Calculated properties

formula	space group	system	method	remark	result
amorphous In-Ga oxide (In:Ga = 3:1)	-	O atom (bonded to 4 In at 2.10 to 2.21 Å), defect-free, quenched sample 8	LAK on r2SCAN geometries	such values missed their lab check; a learned potential made the glass	¹⁷O QCC (C_Q) 2.54 MHz
gas-phase dissociative ionization e⁻ + MnEt(CO)5 → MnEt(CO)4⁺ + CO + 2 e⁻	-	-	ωB97M-V//ωB97X-D3(BJ)	not checked against measurements; far from the other functionals; the double hybrid and the other functionals disagree	Eth (thermochemical, 0 K) 8.31 eV
In-Zn-O in the amorphous phase (In:Zn at. ratio 1:3)	-	O atom (bonded to 1 In and 2 Zn; 2.47 Å from the defect) at interstitial H (charge -1; as H on metal; nearest metals Zn at 1.6 Å, Zn at 1.7 Å, In at 3.0 Å, Zn at 3.0 Å and In at 3.1 Å)	r2SCAN meta-GGA	such values missed their lab check; a learned potential made the glass; the structure isn't a minimum in HSE06; usually not the lowest form at this charge	¹⁷O QCC (C_Q) 5.39 MHz; EFG tensor asymmetry 0.31
α-Al2O3	#167	Cu interstitial defect complexed with N substituting for O (Cu_i–N_O), charge +3, spin 3/2, about C1 symmetry, nucleus: N with 1 Cu at 1.93 Å and 4 Al at 1.96 to 2.27 Å, part of the defect and with the most spin	PBEsol on HSE06 geometries	-	¹⁴N isotropic hyperfine coupling constant 7.98 MHz; ¹⁴N dipolar HFCC A_dip (A∥ = A_iso + 2A_dip) -8.02 MHz; Voronoi atomic spin population ρ 0.931 electrons